amorphous InGaZnO₄ cooled from the melt at 3 K/ps, Zn atom (bonded to 4 O; 2.40 Å from the defect) at an O vacancy holding two H (charge +2; as one H on metal and a hydroxyl; the missing O was bonded to 3 Ga; nearest metals Ga at 1.6 Å, Ga at 2.1 Å, Ga at 2.7 Å, Ga at 2.9 Å and In at 3.4 Å) by r2SCAN (remark: not checked against measurements; a learned potential made the glass; includes a lasting rearrangement of the glass; without the cell's charged background, about 0.2 eV higher per unit of positive charge; with the core hole its sign may differ) -> initial-state Zn 1s core-level binding energy shift relative to the Zn average in the defect-free film -0.22 eV, Zn 1s BE shift (initial state only, same atom, defective minus pristine) 0.36 eV